DFT results

[r2SCAN+D3(BJ)-ATM] Al2Se5 (I4/m), -1% biaxial strain in the (001) plane: static dielectric constant = 20.9